TASK predicts that interstitial O near the interface of amorphous SiO2 on amorphous InGaZnO4 (model 2) (6.3 Å into the amorphous InGaZnO4 from interface 2, bonded to 1 Ga + 1 In + 1 Zn at charge +2, bonded to 1 Ga + 1 In + 1 Zn at charge -2) (remark: one site in one model; a metastable level in HSE06; the glass itself may hold the carrier; the defect moves or rebonds away from this site; not converged with the cell's size; its depth differs with its charge; the same calculation in HSE06 missed its lab check) has a transition level above valence band of amorphous InGaZnO4 (-1/-2) of 0.59 eV. PBE0-D3(BJ)/SMD//B3LYP-D4 with no outer waters predicts that the aqueous conversion of [Fe(C6H9N3O2)(OH)(H2O)3]²⁺ (octahedral, sextet, ligand bound by 1 carboxyl O and 1 ring N, protonated at amine N and ring N) to [Fe(C6H8N3O2)(H2O)3]²⁺ (octahedral, sextet, ligand bound by 1 amine N, 1 carboxyl O and 1 ring N, protonated at ring N) (balanced by liquid water; ligand, in any protonation state: L-histidinate) (remark: not checked against measurements) has a standard Gibbs energy change at 25 °C of -2.7 kJ/mol. rev-vdW-DF2 gives the reaction RhCl(CO)2* → Rh(CO)2* + Cl* on Si-terminated MnP-type RhSi(011) (axes b < a < c) precovered with 7.6 I per nm² (1.58 nm² cell) (remark: this method missed its lab check on clean surfaces' barriers; any barrier to entering the layer is left out; the saddle is mainly another motion than the bond's breaking) an energy of the transition state relative to the gas-phase reactant of -0.23 eV. r2SCAN+rVV10 gives the reaction O-H* + O-W(NtBu)2(NMe2)* → (O)2W(NtBu)2* + HNMe2 (later ligand exchange; following O-H* + W(NtBu)2(NMe2)2 → O-W(NtBu)2(NMe2)* + HNMe2; the grafted W is bonded to one O and two OH of the surface) on hydroxylated α-Al2O3(0001), with 15.3 bridging OH per nm² (1.37 nm² cell) a H-N distance at the transition state (a bond that the reaction forms) of 1.34 Å, a O-H distance at the transition state (a bond that the reaction breaks) of 1.18 Å, a W-N distance at the transition state (a bond that the reaction breaks) of 2.16 Å and a lower bound on the transition state's imaginary frequency of 706 cm-1. binary-encounter-Bethe (BEB) theory on G0W0 levels//ωB97X-D3(BJ) gives gaseous IrMe(CO)3 (name: tricarbonyl(methyl)iridium) (remark: not checked against measurements) a peak total electron-impact ionization cross section of 19.1 Å² and an electron energy at the peak of the ionization cross section of 80 eV. r2SCAN ΔSCF on HSE06 geometries gives a Ga atom (bonded to 1 F at 1.79 Å, 1 O at 1.89 Å and 2 As at 2.45 to 2.54 Å; bonded to the added F; 0.6 Å into the In0.5Ga0.5As from the interface) at a Ga dangling bond (backed by two As and one O) with added F (charge 0; 0.1 Å into the In0.5Ga0.5As from the interface) in a stack of Al2O3 on cation-terminated In0.5Ga0.5As(001) (remark: atoms' shifts narrowly missed their lab check; one small model of the interface; the alloy is an ordered stand-in) a core-level Ga 2p binding-energy shift (relative to the mean line inside the In0.5Ga0.5As without the defect) of 0.26 eV. rev-vdW-DF2 predicts that *IrO(CH2CHCH2) → *Ir(CH2CHCH2) + *O over Ir(100) has a Ir-O distance in the transition state (breaking bond) of 2.29 Å, a magnitude of the transition state's imaginary frequency (rigid slab) of 244 cm-1, a net Bader charge on the adsorbate in the transition state of -0.55 e and a zero-point correction to the forward barrier of 0.00 eV. r2SCAN+rVV10 gives the band of the Mo-N stretch of N bonded to two C and Mo (mixed with the skeletal bend at C bonded to three C and N; the lower in wavenumber of 2 such; one mode per cell) at the reacting site after the step N-H* + Mo(NtBu)2(NMe2)2 → N-Mo(NtBu)2(NMe2)* + HNMe2 on (0001) surface of β-Si3N4 bearing 6.0 NH2 and 6.0 NH per square nanometer (computational cell 1.5 nm² in area) (remark: the product may have lower forms; less sure, as it couples to atoms that were held) a share of the named motion in the band of 20 %.